First-principles data

Ag2 F7 Zn2 in Fd3̄m was studied in DFT-r2SCAN, where its formation energy equals -1.99 eV per atom.
Within the study of a defect (r²SCAN+rVV10, against HSE06's band edges, with one trapped carrier's self-interaction removed), a Bi atom occupying a Cd lattice site in Cd2 Te3 Zn1 in Cc is found to have a defect's formation energy in mid-gap, under the growth that favours it of 1.09 eV and a defect's formation energy in mid-gap on its cheapest site, under the growth that favours it of 1.09 eV.